First-principles data

compound	space group	functional	modulus of elasticity in shear [GPa]	Young's modulus [GPa]
Al12Si	Im-3, cubic	DFT-r2SCAN	31	82
ScTi7Ta8C16	P-1, triclinic	DFT-r2SCAN	221	528
La2SeF4	R-3m, rhombohedral	DFT-r2SCAN	44	116
A15 Nb3Bi	-	DFT-r2SCAN	70	184
W2Mn3Si	P63/mmc	DFT-r2SCAN	158	391
strontium aluminate	Cmcm, orthorhombic	DFT-r2SCAN	93	239
TiCr2	Fd-3m, cubic	DFT-r2SCAN	79	211
CrP3O9	P21/c	r2SCAN+U	41	99
Zr2Se	P63/mmc	DFT-r2SCAN	56	144
LaY7O12	C2/c, monoclinic	DFT-r2SCAN	62	163
Sc6Se5	C2/m, monoclinic	r2SCAN+rVV10	39	101
Sm3AlO6	R-3	DFT-r2SCAN	58	155
NaAl(AsO4)F	C2/c, monoclinic	DFT-r2SCAN	65	161
Ti5NbFe4	P4/mmm, tetragonal	DFT-r2SCAN	93	238
Pr3Ga5O12	Ia-3d, cubic	DFT-r2SCAN	82	211
Ba4PtTi3O12	R-3m, rhombohedral	DFT-PBEsol	57	150